DFT results

[r2SCAN+rVV10] Al₇GeSb₇SiSn₂ (P3m1): ΔE_f = -0.2 eV per atom
[r2SCAN+rVV10] Be₁₃SnTe₁₄ (P3m1): shear modulus of elasticity = 40 GPa, E-modulus = 97 GPa
[r²SCAN] O₃PdZn₂ (P4₂/mmc): shear modulus of elasticity = 35 GPa, E-modulus = 98 GPa
[r2SCAN+U] α-copper molybdate: volumetric mass density = 4.26 g cm⁻³, ΔE vs. competing phases = 12 meV per atom
[r2SCAN+rVV10] nitrogen trifluoride (P6₃): theoretical direct band gap = 7.46 eV
[r²SCAN] keatite silica, (1 1 1) face (remark: may be polar): γ_surf = 2.0 J/m² [experiment: SiO2 (phase not stated): mean surface energy 0.287 J/m² (surface free energy in vacuo)]
[HSE06] Br₃CsTl (Fm3̄m): theoretical VBM–CBM gap = 0.7 eV
[HSE06] ZnGaON (P3m1): theoretical direct band gap = 2.65 eV, theoretical band gap with SOC = 2.64 eV
[r²SCAN] O₇Si₂Zn₃ (C222₁): magnetization M = 0.0 μ_B/atom
[Meep, on r2SCAN] Ru₃Sc₂Zr (P3̄m1), gap: HSE06, wavelength: 365, period: 100, width: 30, height: 120: extinction ratio of the wire-grid polariser at a wavelength of 365 nm = 38.8 dB, wire-grid polarizer transmittance at 365 nm = 67 %
[r2SCAN+rVV10] ordered Mg₀.₁₂₅Cd₀.₈₇₅Te₂ (P1̄): LTC in the direction of easiest heat flow at 300 K from the phonon Boltzmann equation at the r2SCAN level = 0.77 W/mK
[r2SCAN's bands fitted to HSE06's (with spin-orbit coupling)] alpha-SnS (Pnma), temperature: 600, bands: hse06, carriers: holes, doping: 19: input bandgap (HSE06+SOC) = 1.16 eV
[r²SCAN] Ca₂O₈Zr₃ (C2/m): volumetric mass density = 4.30 g cm⁻³, ΔE vs. competing phases = 59 meV per atom, cohesive energy (E_coh) = 6.95 eV per atom
[r²SCAN] CuGeLi₂ (F4̄3m): incompressibility = 68 GPa
[full matrix elements in PBEsol, on HSE06's bands] AgAl₂AsTe₂ (I4̄m2), carriers: holes: hole mobility calculated with full matrix elements = 310 cm² V⁻¹ s⁻¹
[HSE06] Li3ScTi4Co2Ni3Ge5 (C2): theoretical VBM–CBM gap = 1.1 eV
[r2SCANh] Ga4Al2P4S3 (Imm2): high-frequency dielectric constant ε_∞ = 6.62, minimum optical phonon frequency at q = 0 = 60 cm^-1, frequency of the highest optical mode at the Γ point (LO–TO splitting included) = 559 cm^-1
[HSE06] Mg₅O₈Sc₂ (I4/mmm): theoretical direct band gap = 4.86 eV
[HSE06] Cu2CdSiS4 (I-42m): magnetization M = 0.0 μ_B/atom
[r²SCAN] Al₃MnNi₂ (P3̄m1): magnetization M = 0.0 μ_B/atom
[r²SCAN] Cs₂CuSnTe₄Tl (P2₁2₁2₁): theoretical VBM–CBM gap = 1.0 eV
[r²SCAN] MgZr3Tc8 (P3m1): volumetric mass density = 8.92 g cm⁻³, cohesive energy (E_coh) = 6.00 eV per atom, electronic DOS g(E_F) = 0.934 per eV per atom
[r²SCAN] BCo₅Ge₂ (I4/mcm), (1 1 2) face: work function Φ = 4.7 eV
[phonons alone in r2SCAN, at 300 K] Mg₂N (R3̄m), spin-orbit: if heavy: resistivity due to phonon scattering at 300 K, calculated with the r2SCAN functional and any correction for spin-orbit interaction = 24.08 micro-ohm cm, conduction-electron mean free path at 300 K calculated with r2SCAN plus any correction for spin-orbit interaction = 8.9 nm